Within r²SCAN+rVV10, SiH2Cl2 on the bare gold (111) surface (intact molecule, surface coverage 0.86 nm^-2) (remark: the real surface's reconstruction is left out) is found to have a shortest nonbonded H···Au distance between adsorbate H and surface Au of 2.51 angstrom, a largest Si-H bond length change, adsorbed minus free molecule of 0.011 angstrom and a largest Si-Cl bond length change, adsorbed minus free molecule of 0.006 angstrom.